Simulation summary

trigonal ordered Ga0.75Al0.25As0.5Sb0.5 (P3m1), -1% biaxial strain in the (11-20) plane by PBEsol -> strain along the (11-20) plane normal 0.751 %
monoclinic potassium lead iodide K2PbI4 (C2/m) by MACE-MPA-0 (machine-learned potential) -> lowest optical-branch frequency at the BZ center (negative for an imaginary mode) 31.87 1/cm
cubic scandium zirconium oxide Sc2Zr2O7 (Fd-3m) by HSE06+BSE -> n at 589 nm including e–h interaction 2.238
In3Al3Sb2As4 (P3m1), -3% biaxial strain in the (11-20) plane, other dimensions held by r2SCAN -> theoretical lowest direct band-gap energy E_dir 0.771 eV